In experiments on C (diamond, Fd-3m), the band gap is 5.48 eV (0 K).
Task: estimate the HSE06 result for hexagonal diamond (C).
Answer: computed band gap 4.39 eV

Task: estimate the r²SCAN result for a neutral As-on-Pd antisite (12-fold site) in MgPd7As2Te2 (I4/mmm) (24-atom cell).
Answer: mean outward shift of the defect site's first shell of neighbours -0.006 Å and largest shift of a host atom 0.051 Å